According to HSEsol, a Cd(Al) center in In₂AlN₃ [P3m1] (on 1 of 4 sublattice sites) (remark: doubtful: a missing or small moment may come from starting with too little spin, or none) has a calculated maximum gap around the Fermi energy of 1.147 eV, a calculated gap between the highest occupied and lowest unoccupied levels of 0.000 eV, a total spin moment per cell of 0.000 μ_B and a largest atomic spin magnetic moment of 0.001 μ_B.

According to HSE03, a V(O) (q = 0) center (next to 5 Mg and 1 Zn) in Mg₂ZnO₃ [P2₁/m] (24-atom supercell) has a calculated maximum gap around the Fermi energy of 2.917 eV and a calculated gap between the highest occupied and lowest unoccupied levels of 2.917 eV.